Compound  System  Method  Remark  Zn 2p3/2 core-level binding energy (CLBE, from the surface's pre-adsorption vacuum level, aligned to one measured peak) [eV]
hydroxylated wurtzite ZnO(0001) with a bridging OH density of 5.6 × 10¹⁴ cm⁻²  surface Zn atom (bonded to 4 O; 1.3 Å below the adsorbate-free surface's top heavy atom; one of 3 alike) beside reacted ZnEt2 (split into C2H5Zn (on O) and C2H5 (on Zn)), adsorbed at an areal density of 0.92/nm²  r2SCAN ΔSCF on r2SCAN+rVV10 geometries  its lab check passed, but had no case like this; the slab has an unscreened polarization field; the slab's own field lowers the top's lines by roughly 0.2 eV against the substrate's; its calibration, in a metal, may not carry over; other products may be lower  1024.68